Within rev-vdW-DF2, trigonal MgYNi₂Ga₂ in P3̄m1 is found to have a calculated band gap of 0.0 eV.